HSE06-D3(BJ)//r2SCAN+rVV10 run on AlN(10-10), with one NH2 on each top Al and one H on each top N, reaction N-H* + N-Al(NH2)2* → (N)2Al(NH2)* + NH3 (condensation; following N-H* + AlMe3 → N-AlMe2* + CH4 and then N-AlMe2* + NH3 → N-AlMe(NH2)* + CH4 and then N-AlMe(NH2)* + NH3 → N-Al(NH2)2* + CH4; the grafted Al is bonded to one N and one NH2 of the surface), 0.93 nm² cell (remark: may be largely strain) finished: calculated band gap of the thin slab after the reaction step (surface states included, any gas-phase product removed) = 4.22 eV, highest occupied orbital energy E_HOMO of the reacted slab (vacuum level at zero, any gaseous product desorbed) = -5.66 eV, E_LUMO of the reacted slab vs. vacuum (any gas-phase product removed) = -1.44 eV
DFT-PBEsol run on single W adatom on the Cu_0.75Co_0.25 top layer of Cu(111) (remark: the adatom is metastable, as it's lower once it enters or rearranges the surface; the added element's arrangement is assumed) finished: shortest distance to an Co atom at the most stable adsorption site = 2.04 Å, perpendicular height over the clean surface's highest atom, in the most favorable site = 1.57 Å, QTAIM (Bader) charge at the minimum-energy site = 0.38 e, size of the adatom's Hirshfeld spin moment at its lowest-energy binding site = 1.12 μB
r2SCAN on r2SCAN+rVV10 geometries run on Si(100)-(2×1), with one F on each dimer atom, surface F atom (bonded to Si of the adsorbate; 0.2 Å above the adsorbate-free surface's top heavy atom) beside reacted Si(OEt)4 (split into C6H15FO3Si (with F from the slab, with no bond to the surface) and C2H5O (on Si)), coverage 0.85 per nm² (remark: other products may be lower) finished: ground-state Bader charge of F = -0.86 e, Bader charge on F in the core-hole state, including the charge of the hole = -0.04 e
optB88-vdW//rev-vdW-DF2 run on adlayer of Cp on Al/Cu-terminated θ-CuAl2(101), A = 1.88 nm² (remark: not checked against measurements; lies above a mixture of thinner and denser layers in rev-vdW-DF2) finished: integral formation energy per adsorbate at 2.7 nm⁻², CH4(g)/H2(g) references = 5.32 eV
HSE06 on r2SCAN geometries run on 4H-SiC:Zn (P63mc, 1.56% of Si sites, [Zn] = 7.6×10²⁰ cm⁻³), neutral dopants periodically arranged on hexagonal sites (4 C neighbors, symmetry 3m), undoped lattice constants from r2SCAN, SOC omitted (remark: not checked against measurements; another form is close in energy, and other methods may prefer it) finished: total magnetization per dopant atom = 2 μB, Zn magnetic moment = 0.17 μB, magnetic moment on the atoms neighboring Zn = 0.68 μB
DFT-r2SCAN run on amorphous In-Ga-Zn oxide (In:Ga:Zn = 1:3:2), O atom (bonded to 1 In and 2 Ga; 3.92 Å from the defect) (the higher in shift of 2 such) at interstitial H (charge +1; as a hydroxyl; nearest metals Ga at 2.4 Å, Ga at 2.5 Å, Ga at 2.5 Å, Zn at 2.6 Å and In at 3.1 Å) (remark: not checked against measurements; a learned potential made the glass; without the cell's charged background, about 0.2 eV higher per unit of positive charge; with the core hole its sign may differ) finished: initial-state O 1s core-level binding energy shift relative to the O average in the defect-free film = 0.26 eV, O 1s binding energy shift without final-state effects, relative to the same atom in the absence of the defect = 0.05 eV
r2SCAN + T-matrix and Boltzmann transport run on zinc blende ZnTe, H(Te), relaxed off-site H, interstitial–vacancy-like configuration, defect charge +1, excluding scattering by free electrons and holes (remark: this method missed its lab check on dopants that give free carriers; the defect's scattering is probably a little low) finished: number density of defects degrading the 300 K lattice thermal conductivity by 10% = 4.7e+18 cm⁻³, number density of defects degrading the 300 K lattice thermal conductivity by 50% = 5.8e+19 cm⁻³
DFT-r2SCAN run on hafnon (hafnium(IV) silicate), V(Hf)-P(Si), q = -1 finished: q_Bader(O) for one atom 0.6 Å from the defect center = -1.45 e, q_Bader(O) for one atom 2.6 Å from the defect center = -1.46 e, O Bader charge averaged over 2 atoms located 2.7 Å from the center of the defect = -1.48 e, q_Bader(Hf) for one atom 2.7 Å from the defect center = 2.73 e, q_Bader(O) for one atom 2.8 Å from the defect center = -0.85 e, net Bader charge of one oxygen atom located 2.9 Å from the center of the defect, for the lower-valued of 2 kinds of site there = -1.49 e
optB88-vdW//rev-vdW-DF2 run on breakdown of CCHCHCO already adsorbed on platinum (111) into CHCHC* and CO* (remark: the same calculation in rev-vdW-DF2 missed its lab check) finished: activation energy from the adsorbed reactant = 0.94 eV
DFT-r2SCAN run on 4H-carborundum (space group P63mc, no. 186), Ti(Si)-Si(C), 4H host, defect charge 0, C site (C–Si 4 × 1.89 Å) and Si site (Si–C 4 × 1.88–1.89 Å) (remark: such values missed their lab check) finished: C 1s binding-energy shift from the defect-free crystal in the initial-state approximation (average of 3 atoms 2.3 Å from the defect center) = -0.40 eV, initial-state ΔEB(C 1s) w.r.t. perfect crystal (avg. of 4 atoms at r = 3.5 Å from defect center, lower-valued of 2 site types at this r) = -0.09 eV, C 1s BE shift vs. defect-free bulk in the initial-state approximation (single atom 3.5 Å from the defect centre, higher-valued of 2 environments at this distance) = 1.00 eV
r2SCAN+rVV10 run on HfO2:Ag (Pca2₁, 6.25% cation-site substitution, 4.69% of O sites vacant for charge balance), zero stress, one Hf30Ag2O61 special quasirandom structure (SQS) finished: cell volume normalised by the number of cation sites = 33.32 Å^3, mean anion polar displacement (fluorite reference) = 0.239 Å
binary-encounter-Bethe (BEB) theory on Hartree-Fock orbitals with an ωB97M-V threshold run on gaseous InCl3(py), name: trichloro(pyridine)indium (remark: not checked against measurements) finished: total ionisation cross section σ_ion for 12 eV electrons = 0.619 Å², total ionisation cross section σ_ion for 15 eV electrons = 3.58 Å²